DFT results

baddeleyite-type hafnium oxide, substitutional Ag impurity at the Hf site (AgHf), net spin 0 μB at charge -1 and 1 μB at charge -2
functional: r2SCAN meta-GGA
remark: the host also self-traps holes; such values missed their lab check
emission FWHM at 0 K for hole capture in charge state -2: 0.44 eV